compound, symmetry, system, theory, remark, result
diamond-cubic Ge, Fd-3m, "S on Ge's site next to interstitial F, at the measured lattice, charge +1, atom: Ge with 1 F at 1.90 Å and 3 Ge at 2.46 Å, 1.9 Å from the defect", r²SCAN ΔSCF, such values missed their lab check; one k-point can split like atoms by about 0.3 eV, Ge 2p core-level binding energy shift from the defect-free crystal 0.69 eV; initial-state Ge 2p binding-energy shift with respect to the pristine crystal 0.43 eV; final-state contribution to the Ge 2p core-level shift relative to the perfect crystal 0.26 eV
W substituting for Hf at the 180° domain wall on (100) in ferroelectric orthorhombic (Pca2_1) HfO2, -, "no sign change of the tetragonal X2⁻ mode, polar layers in register, net charge +2, defect at fractional position (0, 0, 0) of the nonpolar parent, wall area 51 Å² per defect, wall migration by the shift-inside path (O stays in its cation tetrahedron)", HSE06 on r²SCAN+rVV10 geometries, "not checked against measurements; the fixed cell favours places midway through a step; depends on the cell's width; uncorrected for its images' field, which can attract the wall", "barrier to the wall stepping through the defect in the more favourable direction 0.521 eV; domain-wall step barrier through the defect, harder direction 0.528 eV; largest overall uphill energy for the domain wall to get past the defect, easier of the two directions 0.521 eV; Ea for domain-wall motion past the defect (overall, hard direction) 0.528 eV"
amorphous ternary oxide containing indium and gallium in a mole ratio of 1 to 5, -, "O atom (of a hydroxyl; neighbours Ga at 1.86 Å (which has 4 O), Ga at 1.96 Å (5 O); H at 0.982 Å; 0.98 Å from the defect) at interstitial H (charge +1; as a hydroxyl; nearest metals Ga at 2.3 Å, Ga at 2.4 Å, Ga at 2.5 Å, Ga at 2.8 Å and Ga at 3.4 Å), 1 eV broadening applied, energy calibrant: measured ZnO peak", r²SCAN with half a core hole, such values missed their lab check; a learned potential made the glass; includes a lasting rearrangement of the glass, "oxygen K-edge photoabsorption onset (defined by σ reaching 0.25 Mb) 534.49 eV; E_centroid (O K-edge XAS, 528–548 eV) 540.76 eV; position of the 1st of 2 absorption peaks at the O K edge 538.4 eV; energy of the 2nd of 2 peaks in the O K-edge XANES 540.3 eV"
4-atom rhenium nucleus on clean θ-TaN(0001) (Ta-terminated), -, "lowest-lying isomer found, unreacted with the support", r²SCAN+rVV10, this method missed its lab check; the program warned about an electronic state; the slab's magnetism may be an artefact, "energy per atom to break the cluster up completely into isolated adatoms on the surface 0.18 eV; dissociation energy for loss of one atom as an isolated adatom 0.54 eV; energy per atom above the bulk-metal reference 0.84 eV; per-atom atomization energy of the supported cluster, to free atoms and the bare surface 7.12 eV; splitting energy into 2-atom + 2-atom adsorbed clusters 0.88 eV"
AlCl2* on Al-terminated Ni2Al3(10-11), -, -, optB88-vdW//rev-vdW-DF2, the same calculation in rev-vdW-DF2 missed its lab check, formation energy E_f with respect to solid aluminum and gaseous HCl and H2 -3.68 eV
C_Si defect near the polar-face SiO2/4H-SiC interface, -, "distance from interface 2 6.4 Å, within 4H-SiC, (000-1) C-face in contact with SiO2", HISS, one site in one model; shallow levels aren't counted, charge state of lowest formation energy for EF from Ev to Ec of 4H-SiC 0.00 e
"0.781 at.% Ti-substituted Si (Fd-3m, impurity density 3.9×10²⁰ cm⁻³)", -, "periodic dopants in the neutral charge state, lattice vectors of the r2SCAN-relaxed undoped host, spin-orbit effects omitted", r²SCAN, not checked against measurements, number of itinerant carriers in the host bands per dopant 0.00
a free-standing (001) film of 3 cation layers cut from α-PbO2-type (Pbcn) SnO2, -, "indexed on a 4.7 × 5.7 × 5.2 Å cell, bare", r²SCAN+rVV10, not checked against measurements, "surface energy (mean of both faces) 1.9 J/m^2; energy with the rutile-structured bulk (P42/mnm) taken as zero 1129.3 meV per cation; relative energy of the corresponding bulk phase (bulk rutile, P42/mnm, taken as zero) 41.3 meV per cation; magnitude of the vacuum-level offset between the two faces 0.00 eV"
CH3OH* + Cl* → CH3O* + HCl* over Rh(211) at an Cl precoverage of 5.6 per nm², -, A = 1.07 nm², RPBE//rev-vdW-DF2, the clean surface's value is doubtful, "ΔEa,app (covered − clean), with gas-phase reference states 1.22 eV"
the reaction Mo5Si3(s) + MoCl4(g) → 2 Mo3Si(s) + SiCl4(g), -, -, RPBE//rev-vdW-DF2, "this method missed its lab check, putting depositions too far uphill", ΔE_elec of reaction -1.47 eV; reaction Gibbs energy at 200 °C with all gaseous species at partial pressures of 1 bar -1.22 eV; reaction Gibbs energy at 300 °C with all gaseous species at partial pressures of 1 bar -1.18 eV; reaction Gibbs energy at 400 °C with all gaseous species at partial pressures of 1 bar -1.13 eV
α-Al2O3, -, "Cl incorporated on the O sublattice adjacent to C incorporated on the Al sublattice, minimum-energy configuration at every charge state", HSE06, not checked against measurements, "change in defect formation energy at -1.5% volumetric strain under hydrostatic deformation, charge state 0 282 meV; change in defect formation energy at +1.5% volumetric strain under hydrostatic deformation, charge state 0 -293 meV; formation energy at -2% (001) biaxial strain relative to the unstrained crystal, q = 0 578 meV; formation energy at +2% (001) biaxial strain relative to the unstrained crystal, q = 0 -696 meV; change in defect formation energy at -1% strain under uniaxial stress along [100] for charge state 0, most favorable orientation 64 meV; change in defect formation energy at +1% strain under uniaxial stress along [100] for charge state 0, most favorable orientation -163 meV"
an O vacancy holding one H in amorphous In-Ga-Sn oxide (In:Ga:Sn = 4:1:1), -, mean over sites, DD-PBE0 + transition-state theory with r²SCAN prefactors, a learned potential made the glass; not checked against measurements; in r2SCAN it would probably ionise first at some sites, "order of magnitude (log10) of the per-second rate of the lowest-barrier hop from H on metal to hydroxyl at 100 °C, charge +1 -0.1; order of magnitude (log10) of the per-second rate of the lowest-barrier hop from H on metal to hydroxyl at 250 °C, charge +1 3.6; order of magnitude (log10) of the per-second rate of the lowest-barrier hop from H on metal to hydroxyl at 400 °C, charge +1 5.8"
wurtzite AlN, -, "N self-interstitial adjacent to Zr incorporated on the Al sublattice, charge 0, atom: Zr with 6 N at 2.05 to 2.83 Å, part of the defect", PBEsol ΔSCF on r²SCAN geometries, "such values missed their lab check, which had only other elements", Zr 3d binding energy minus that of zirconium substituting for aluminum in charge state +1 -1.12 eV
H3O⁺-mediated Sn–O bond hydrolysis in Sn(OH)F2–OSn(OH)3 (SnO2 cluster model) in aqueous solution, -, "hydrolytic pathway, 1 M etchant, 3 added explicit waters", PBE0-D3(BJ)/SMD//B3LYP-D4, "this method missed its lab check; the change with temperature is unreliable; the metal has fewer neighbors than in many solids, so may react far more easily than its film; the metal may hold too few waters; ωB97M-V's barriers on metals are below measured ones; forms with a further bridge, which can be much lower, were left out", "log10 k (Eyring, per bond, k in s⁻¹, 80 °C, 1 M etchant) 4.5; log10 k (Eyring, per bond, k in s⁻¹, 160 °C, 1 M etchant) 5.9"
N1 V1, "P-6m2, No. 187", "vacancy-mediated migration of Cr, at a V lattice site with a paired V vacancy, rich limits bounded by the pure elements or by spontaneously forming vacancies, no competing compounds included", r²SCAN, this method missed its lab check; diffusion in real samples may be far faster, Q with thermal equilibrium vacancies (V-rich limit) 7.12 eV; Q with thermal equilibrium vacancies (N-rich limit) 4.41 eV
the transition state of the gas-phase oxidative addition Ru(acac)2(CO) + HI → RuH(acac)2I(CO), -, "singlet path, step 2 of 2; acac: acetylacetonate", ωB97X-D3(BJ), -, I-H bond length (bond that breaks during the reaction) 3.04 Å; Mayer bond order of the I–H bond broken in the reaction 0.00; separation of the ruthenium and iodine atoms between which the reaction forms a bond 2.64 Å; Ru–I Mayer BO (bond made in the reaction) 1.06; separation of the ruthenium and hydrogen atoms between which the reaction forms a bond 1.61 Å; Ru–H Mayer BO (bond made in the reaction) 0.60